r²SCAN+rVV10 gives adsorbed MoF6 on hydroxylated bixbyite-type In2O3(111), 3.4 bridging OH/nm² (molecular adsorption, coverage 0.56 nm⁻²) (remark: at best metastable, as a reacted form is lower in r2SCAN+rVV10; a bond of the surface opens) a shortest bond from adsorbate F to surface In of 2.16 Å, a shortest bond from adsorbate Mo to surface O of 1.80 Å, a shortest hydrogen bond (O-H···F, from the surface's H to the acceptor) of 1.95 Å and a largest change in Mo-F bond length on adsorption of 0.248 Å.